SrPbZr2O6 in Pmm2, no. 25 by DFT-PBE (remark: doubtful) => m_e* 1.23 m₀
NbMo3N4 in P-6m2, P-6m2 order with 12% unlike pairs by DFT-PBE => lattice constant a 2.879 Å, c 22.90 Å, mass per unit volume 8.823 g/cm³, avg. NN distance r_NN 2.189 Å